- MgBe3Te4 (P-43m, #215): B3LYP (remark: doubtful: it includes the strain energy of another functional's geometry) enthalpy of mixing ΔH_mix from the F-43m end members BeTe and MgTe 67.61 meV atom⁻¹